Computed values

compound  symmetry  method  result
Cs₂Rb₂ZnP₂  R3̄m, #166  r2SCAN+rVV10 shifted to the HSE06 gap  long-wavelength limit of the optical refractive index n_∞ 2.24; high-frequency dielectric constant 5.00; index of refraction n for 589 nm light 2.65; long-wavelength birefringence 0.374; refractive-index anisotropy at 589 nm 0.636; direct-transition absorption onset at α = 1 × 10⁴ cm⁻¹ 2.20 eV
NbVW  P4/nmm  DFT (r2SCAN)  width of the hyperbolic frequency range 0.00 eV; mean imaginary part of the interband dielectric function from 800 to 2500 nm 49
Hf₂ZrNi₄Bi₄  I4̄2m, #121  DFT (r2SCAN)  Bader volume averaged over Hf sites 15.3 Å³; Bader volume averaged over Zr sites 15.4 Å³; Bader volume averaged over Ni sites 17.0 Å³; Bader volume averaged over Bi sites 29.8 Å³
LiWBr₆  C2/m, #12  r2SCAN+U+rVV10  closest W–Br contact distance 2.45 Å; closest Li–Br contact distance 2.60 Å
Ag₃Sc₃TiTe₈  R3̄m, #166  r2SCAN+rVV10  color coordinate L* 65; a* 2; CIELAB b* -3; colour coordinate C* (CIELAB) 4
Cu₂InTe₂S  Cc, #9  r2SCAN+rVV10  Cu 3d partial density of states at the Fermi level per eV per Cu atom 0.48; In 5s partial density of states at the Fermi level per eV per In atom 0.013; In 5p partial density of states at the Fermi level per eV per In atom 0.071; Te 5s partial density of states at the Fermi level per eV per Te atom 0.012; Te 5p partial density of states at the Fermi level per eV per Te atom 0.67; S 3p partial density of states at the Fermi level per eV per S atom 0.43
YVF₇  P2₁/c, #14  r2SCAN+U  magnetic moment per atom 0.11 μB per atom
LaAcRh₄  F4̄3m, #216  DFT (r2SCAN)  Bader volume averaged over La sites 19.6 Å³; Bader volume averaged over Ac sites 21.5 Å³; Bader volume averaged over Rh sites 18.5 Å³